Computed values

| compound | case | method | remark | result |
|---|---|---|---|---|
| freestanding HfO2 membrane with (011) faces and 8 cation layers, derived from the polar oIII polymorph (Pca2_1) | c as the polar axis, biaxial strain of +3%, no adsorbates, positive and negative faces defined by the unrelaxed slab's polarization | PBEsol on r2SCAN+rVV10 geometries | not checked against measurements; the film left that phase as it relaxed, and what it became depends on the search | slab excess energy over the equally strained bulk, divided by the combined area of both faces 1.370 J/m2; excess energy over the strain-free bulk monoclinic polymorph (P21/c) 545.9 meV per cation; vacuum level offset ΔE_vac (positive polar face minus negative polar face) 0.00 eV |
| a free-standing (111) film of 5 cation layers cut from cubic P-43m ZrO2 | at -6% biaxial strain, bare, held to its symmetry | r2SCAN+rVV10 | not checked against measurements; includes the effect of the field from its faces' net charge; keeps its phase only while its symmetry is held | slab excess energy over the equally strained bulk, divided by the combined area of both faces 0.919 J/m2; excess energy over the strain-free bulk monoclinic polymorph (P21/c) 498.5 meV per cation; ΔE above the lowest-energy configuration found for the same film 98 meV per cation |